Simulation summary

ScF3(100) at its sixfold site, ligand transfer F* + AlCl(CH3)2 → Cl* + AlF(CH3)2, which hands Cl to a top Sc atom (originally bonded to 6 F), 1.62 nm² cell | r²SCAN+rVV10 | Cl-Sc separation at the saddle point (bond formed in the reaction) 2.84 angstrom | Al-F separation at the saddle point (bond formed in the reaction) 1.78 angstrom | aluminum-chlorine distance in the transition-state geometry, for the bond that breaks 3.71 angstrom | fluorine-scandium distance in the transition-state geometry, for the bond that breaks 2.20 angstrom | lower bound on the imaginary frequency of the transition state 38 cm^-1